DFT results

Q: What does rev-vdW-DF2 give for adsorbed SiBr4 on Si-terminated TaSi2(10-12)?
A: The ΔZPE_ads is 0.02 eV, the Bader net charge Q_ads is -0.04 e, the change in work function due to adsorption of one adsorbate per 1.53 nm² is -0.12 eV and the wavenumber of the stiffest harmonic adsorbate mode is 473 cm^-1.

Q: What does rev-vdW-DF2 give for NO/RhAl(110) with mixed Al/Rh termination?
A: The ΔZPE_ads is 0.06 eV, the Bader net charge Q_ads is -0.45 e, the change in work function due to adsorption of one adsorbate per 1.01 nm² is 0.12 eV and the wavenumber of the stiffest harmonic adsorbate mode is 1575 cm^-1.

Q: What does rev-vdW-DF2 give for SiH3F on Si-terminated C54-TiSi2(111) (remark: some starts fell apart, so it may be short-lived)?
A: The ΔZPE_ads is -0.01 eV, the Bader net charge Q_ads is -0.31 e, the change in work function due to adsorption of one adsorbate per 1.36 nm² is 0.22 eV and the wavenumber of the stiffest harmonic adsorbate mode is 2132 cm^-1.

Q: What does rev-vdW-DF2 give for adsorbed CH3OH on Mo(111)?
A: The ΔZPE_ads is 0.03 eV, the Bader net charge Q_ads is -0.06 e, the change in work function due to adsorption of one adsorbate per 1.2 nm² is -0.45 eV and the wavenumber of the stiffest harmonic adsorbate mode is 3308 cm^-1.